Simulation summary

wurtzite AlN with Ca on 16.7% of the cation sites and Hf on 16.7% of the cation sites, (0001) film at +3% biaxial strain, one quasi-random Al32Ca8Hf8N48 cell, single domain by DFT (PBEsol) (remark: not checked against measurements) → piezoelectric constant e33 2.76 C m⁻², piezoelectric constant e31 -0.51 C m⁻², piezoelectric constant e15 -0.13 C m⁻², clamped-film piezoelectric coefficient e31,f -2.49 C m⁻²
polar orthorhombic (Pca21) ZrO2 with Al on 6.25% of the cation sites and Ta on 6.25% of the cation sites, (001) film at 0% biaxial strain, one quasi-random Zr28Al2Ta2O64 cell, single domain, axis 1 the long one and 3 along the polarization as counted from fluorite by DFT-LDA (remark: not checked against measurements) → piezoelectric constant e33 -1.84 C m⁻², piezoelectric constant e31 -1.70 C m⁻², piezoelectric constant e32 -1.90 C m⁻², piezoelectric constant e15 -0.24 C m⁻², piezoelectric constant e24 0.87 C m⁻²
wurtzite-structure AlN containing 25 at.% beryllium and 25 at.% titanium relative to total cations, zero pressure, one Al₂₄Be₁₂Ti₁₂N₄₈ SQS, single-domain state by DFT-LDA (remark: not checked against measurements; linear only in small strains) → piezoelectric constant e33 3.58 C m⁻², piezoelectric constant e31 -0.48 C m⁻², piezoelectric constant e15 -0.06 C m⁻², clamped-film piezoelectric coefficient e31,f -3.00 C m⁻²
polar o-ZrO₂ with 3.12% of the cations replaced by Sr and 1.56% of the O sites left vacant as compensation, film orientation (111), biaxial strain 0%, alloy model: one Zr₃₁SrO₆₃ SQS, domain state: single, tensor axes: 1 = long axis, 3 = P direction from the fluorite reference by DFT-LDA (remark: not checked against measurements) → piezoelectric constant e33 -1.76 C m⁻², piezoelectric constant e31 -1.01 C m⁻², piezoelectric constant e32 -1.81 C m⁻², piezoelectric constant e15 -0.15 C m⁻², piezoelectric constant e24 0.71 C m⁻²
wurtzite AlN with Ca on 12.5% of the cation sites and Sn on 12.5% of the cation sites, stress-free, one quasi-random Al36Ca6Sn6N48 cell, single domain by HSE06 hybrid DFT (remark: not checked against measurements) → piezoelectric constant e33 1.49 C m⁻², piezoelectric constant e31 -0.60 C m⁻², piezoelectric constant e15 -0.35 C m⁻², clamped-film piezoelectric coefficient e31,f -1.15 C m⁻²
wurtzite AlN with 8.33% Lu on the cation sublattice, (0001) film, +2% biaxial strain, one Al₄₄Lu₄N₄₈ SQS, single-domain by DFT (PBEsol) (remark: not checked against measurements) → piezoelectric constant e33 2.27 C m⁻², piezoelectric constant e31 -0.60 C m⁻², piezoelectric constant e15 -0.20 C m⁻², clamped-film piezoelectric coefficient e31,f -1.60 C m⁻²
wurtzite-structure AlN containing 16.7 at.% calcium and 16.7 at.% silicon relative to total cations, (0001) film, +2% biaxial strain, one Al₃₂Ca₈Si₈N₄₈ SQS, single-domain by DFT (PBEsol) (remark: not checked against measurements) → piezoelectric constant e33 1.62 C m⁻², piezoelectric constant e31 -0.45 C m⁻², piezoelectric constant e15 -0.23 C m⁻², clamped-film piezoelectric coefficient e31,f -1.10 C m⁻²
wurtzite Ga0.75Sc0.25N with Y on 8.33% of the cation sites, stress-free, one quasi-random Ga32Sc12Y4N48 cell, single domain by r²SCAN+rVV10 (remark: not checked against measurements) → piezoelectric constant e33 1.94 C m⁻², piezoelectric constant e31 -0.57 C m⁻², piezoelectric constant e15 -0.30 C m⁻², clamped-film piezoelectric coefficient e31,f -1.61 C m⁻²
polar o-Hf₀.₅Zr₀.₅O₂ with 6.25% of the cations replaced by Gd and 1.56% of the O sites left vacant as compensation, 0 GPa, Hf₁₅Zr₁₅Gd₂O₆₃ quasirandom supercell, single configuration, single domain, 1-axis on the long axis, 3-axis on the polarization vector as defined from cubic fluorite by r2SCAN meta-GGA (remark: not checked against measurements) → piezoelectric constant e33 -1.34 C m⁻², piezoelectric constant e31 -1.61 C m⁻², piezoelectric constant e32 -1.62 C m⁻², piezoelectric constant e15 -0.26 C m⁻², piezoelectric constant e24 0.64 C m⁻²
titanium-doped Hf₀.₅Zr₀.₅O₂ in the polar Pca2_1 phase, Ti on 6.25% of cation sites, film orientation (111), biaxial strain -2%, alloy model: one Hf₁₅Zr₁₅Ti₂O₆₄ SQS, domain state: single, tensor axes: 1 = long axis, 3 = P direction from the fluorite reference by DFT (PBEsol) (remark: not checked against measurements) → piezoelectric constant e33 -1.86 C m⁻², piezoelectric constant e31 -1.41 C m⁻², piezoelectric constant e32 -1.82 C m⁻², piezoelectric constant e15 -0.24 C m⁻², piezoelectric constant e24 0.83 C m⁻²
orthorhombic Pca2_1 Hf₀.₅Zr₀.₅O₂ doped with Si on 6.25% of the cation sites, with uncompensated vacancies on 3.12% of the O sites, 0 GPa, Hf₁₅Zr₁₅Si₂O₆₂ quasirandom supercell, single configuration, single domain, 1-axis on the long axis, 3-axis on the polarization vector as defined from cubic fluorite by DFT-LDA (remark: not checked against measurements; functionals disagree widely) → piezoelectric constant e33 -1.25 C m⁻²
polar orthorhombic (Pca21) Hf0.5Zr0.5O2 with Ge on 6.25% of the cation sites, (111) film at -1% biaxial strain, one quasi-random Hf15Zr15Ge2O64 cell, single domain, axis 1 the long one and 3 along the polarization as counted from fluorite by r²SCAN+rVV10 (remark: not checked against measurements) → piezoelectric constant e33 -2.02 C m⁻², piezoelectric constant e31 -2.32 C m⁻², piezoelectric constant e32 -2.02 C m⁻², piezoelectric constant e15 -0.41 C m⁻², piezoelectric constant e24 0.88 C m⁻²